DFT results

Within PW91, alpha-CsCl (Pm-3m, #221) (under biaxial strain of -1% in the (111) plane) is found to have an energy relative to the unstrained cell of 0.790 meV/atom and a mean in-plane stress, positive in tension of -0.224 GPa.
Within r2SCAN, BeZnS2 (R3m) is found to have a static dielectric constant of 8.0.